AlYLaAg [#216]
functional: MACE-MPA-0 (machine-learned potential)
frequency of the lowest Γ-point optical mode (negative values denote imaginary frequencies): 54.82 cm^-1

TiReB₂ [#38]
functional: HSEsol
frequency of the lowest Γ-point optical mode (negative values denote imaginary frequencies): 208.7 cm^-1

Lu₂Ac₂Te₅S [#8], biaxial ε_∥ = -2.4%, (010) plane
functional: BEEF-vdW
frequency of the lowest Γ-point optical mode (negative values denote imaginary frequencies): 28.06 cm^-1

CeCoGe3 [I4mm], -0.5% uniaxial strain along [100]
functional: PET-OMat-S (machine-learned potential)
frequency of the lowest Γ-point optical mode (negative values denote imaginary frequencies): 96.09 cm^-1

LuTeCl [#129]
functional: SevenNet-l3i5 (machine-learned potential)
frequency of the lowest Γ-point optical mode (negative values denote imaginary frequencies): 30.23 cm^-1

HfPtPdAu [I-4m2], on the lattice of HfPtPdCu
functional: r2SCAN
frequency of the lowest Γ-point optical mode (negative values denote imaginary frequencies): 131.7 cm^-1

Ag2Pb2Se3 [C2/m]
functional: PBEsol
frequency of the lowest Γ-point optical mode (negative values denote imaginary frequencies): 10.76 cm^-1

Pt₂P₃N [#4], -1.5% [010] uniaxial strain
functional: PBEsol
frequency of the lowest Γ-point optical mode (negative values denote imaginary frequencies): 115.8 cm^-1